{"formula": "β-Si3N4(0001) with 6.0 OH and 6.0 NH per nm², carrying the product of O-H* + RuCpEt(CO)2 → O-Ru(C5H5)(CO)2* + C2H6", "case": "reaction Ru(C5H5)(CO)2* + H2 → RuH(C5H5)(CO)2* + H* (with that H on an atom that held the fragment), cell footprint 1.50 nm², gas pressure set to 10 Pa", "xc": "transition-state theory on optB88-vdW//r²SCAN+rVV10", "remark": "not checked against measurements; the slab has a lower form", "kB T² d ln k/dT for the reaction from the adsorbed state at 250 °C [eV]": 1.44, "base-10 logarithm of the unimolecular rate constant from the adsorbed state in s⁻¹ at 250 °C": -2.4, "log10 of the probability of reaction per gas-surface collision at 250 °C": -15.1}